DFT results

According to rev-vdW-DF2, dissociation of adsorbed SiHOCH(CH₃)₂ into SiOCH(CH₃)₂* and H* on Si-terminated C54 TiSi₂(111) has a Si-H distance in the transition state (breaking bond) of 2.35 Å, a magnitude of the transition state's imaginary frequency (rigid slab) of 453 cm-1, a net Bader charge on the adsorbate in the transition state of -0.47 e and a zero-point correction to the forward barrier of -0.09 eV. According to rev-vdW-DF2, an adatom of Ru on free-standing monolayer 2H-MoTe2 (remark: the same atoms are lower as another defect; not checked against measurements) has a formation energy when neutral (from hcp Ru) of 4.13 eV. According to r²SCAN ΔSCF on r²SCAN+rVV10 geometries, a surface Al atom (bonded to 6 Ru and 4 Al, and to I and Hf of the adsorbate; 0.1 Å below the adsorbate-free surface's top heavy atom; one of 2 alike) beside intact adsorbed HfI4 on clean RuAl(110) surface (at a coverage of 1.00/nm²) (remark: its lab check passed, but had no case like this; partly dissociated, with a bond stretched by over 18%) has a core-level Al 2p3/2 binding-energy shift (relative to the substrate's own line) of 0.41 eV, an initial-state part of the Al 2p3/2 shift (relative to the substrate's own line) of 0.52 eV and a final-state (screening) part of the Al 2p3/2 shift (relative to the substrate's own line) of -0.11 eV. According to B2GP-PLYP-D3(BJ)//ωB97X-D3(BJ), the gas-phase DEA reaction RuBr(CO)₂ + e⁻ → Ru(CO)₂ + Br⁻ (remark: not checked against measurements) has a thermochemical threshold energy at 0 K of 0.00 eV.